Calculated properties

According to HSE06+D3(BJ), W₃Se₅S (space group #8) (remark: doubtful: it includes the strain energy of another functional's geometry) has an energy of mixing from WS2 and WSe2 in the R3m structure of 1.522 meV/atom.

According to HSE06+D3(BJ), WSeS (space group Cm) (remark: doubtful: it includes the strain energy of another functional's geometry) has an energy of mixing from WS2 and WSe2 in the R3m structure of 2.218 meV/atom.